We ran r²SCAN on CMo2NRuTi (Pmm2) (superlattice with 2/2 periodicity) and found that its average distance from C to its 6 nearest neighbors is 2.101 Å. We ran PBEsol on C2HfZr (C2/m) and found that its average distance from C to its 6 nearest neighbors is 2.319 Å. We ran r²SCAN on HfZr3C2N2 (Pmm2) (2 + 2 superlattice) and found that its average distance from C to its 6 nearest neighbors is 2.308 Å. When CNNbTa (Pmma) (superlattice with 1/1 periodicity) is calculated with PBE, the average distance from C to its 6 nearest neighbors is 2.224 Å.